Computed values

formula; functional; remark; result
loss of H from cyclo[C(CH(CH₂)₂)CHCC(CH₃)(O)CHCH]* to the surface, giving cyclo[C(CH(CH₂)₂)CCHC(CH₃)(O)CCH]* + H*, on Ru(101̄5); harmonic transition-state theory on rev-vdW-DF2; this method missed its lab check on barriers; "200 °C forward rate constant, log10(k/s⁻¹) 6.4; 300 °C forward rate constant, log10(k/s⁻¹) 7.6; 400 °C forward rate constant, log10(k/s⁻¹) 8.5; base-10 logarithm of the per-site reverse rate constant in s⁻¹ at 300 °C and unit coverages 6.1"
elementary step CH₂C(O)CHCCHC* + * → CCHCCHCO* + CH₂* on Rh(111); harmonic transition-state theory on optB88-vdW//rev-vdW-DF2; the same calculation in rev-vdW-DF2 missed its lab check on barriers; "200 °C forward rate constant, log10(k/s⁻¹) 2.0; 300 °C forward rate constant, log10(k/s⁻¹) 4.0; 400 °C forward rate constant, log10(k/s⁻¹) 5.5; base-10 logarithm of the per-site reverse rate constant in s⁻¹ at 300 °C and unit coverages 5.3"
the reaction CH2C(O)O* → CHC(O)O* + H* on Mo(321); harmonic transition-state theory on rev-vdW-DF2; this method missed its lab check on barriers; "200 °C forward rate constant, log10(k/s⁻¹) 8.3; 300 °C forward rate constant, log10(k/s⁻¹) 9.1; 400 °C forward rate constant, log10(k/s⁻¹) 9.8; base-10 logarithm of the per-site reverse rate constant in s⁻¹ at 300 °C and unit coverages 4.4"
CH₂CHCHCH₂* → CH₂CHCCH₂* + H* on Ir(111); harmonic transition-state theory on rev-vdW-DF2; this method missed its lab check on barriers; "200 °C forward rate constant, log10(k/s⁻¹) 11.4; 300 °C forward rate constant, log10(k/s⁻¹) 11.7; 400 °C forward rate constant, log10(k/s⁻¹) 11.9; base-10 logarithm of the per-site reverse rate constant in s⁻¹ at 300 °C and unit coverages 7.5; log10 of the reactive sticking probability at 300 °C 0.0"